Computed values

Experiment gives unstrained Bi2O3 (β, tetragonal, P-421c) a band gap of 2.58 eV. Calculations on HP-Bi2O3 (P31c) (-0.8% biaxial strain in the (10-10) plane) with r2SCANh+SOC yield a calculated smallest direct gap of 2.669 eV, an energy relative to the unstrained cell of 0.611 meV/atom and a mean in-plane stress, positive in tension of -0.781 GPa.
Calculations on KMgN3O6 (No. 146) with DFT-r2SCAN yield a mean electron effective mass of 3.77 m_e.